Computed values

Hf5Ge4 [#193] by r²SCAN → states at the Fermi level per eV per atom of its element (Hf 5d) 0.51, states at the Fermi level per eV per atom of its element (Ge 4s) 0.009, states at the Fermi level per eV per atom of its element (Ge 4p) 0.12
Ba8Ag2Al [Cm] by r²SCAN → magnetisation 0.011 T, spin polarisation at Fermi level 19 %